Simulation summary

[RPBE//r²SCAN+rVV10] amorphous SiO2 with 4.1 OH per nm², reaction O-H* + O-Ta(NtBu)(NMe2)2* → (O)2Ta(NtBu)(NMe2)* + HNMe2 (later ligand exchange; following O-H* + Ta(NtBu)(NMe2)3 → O-Ta(NtBu)(NMe2)2* + HNMe2; the grafted Ta is bonded to one O of the surface), 1.45 nm² cell (remark: r2SCAN+rVV10 missed its lab check on barriers; may be largely strain; one patch of a glass that a learned potential made): activation energy = 0.25 eV, E_a,rev (from adsorbed products) = 0.60 eV, overall kinetic barrier (largest E_later − E_earlier over all pairs of states, counting desorption) = 0.25 eV